Crystal	Case	Method	Near-Fermi-level density of states (DOS, window half-width ≈ 0.2 eV) [states/eV per atom]
ZrSeTe	sheet	LDA	0.218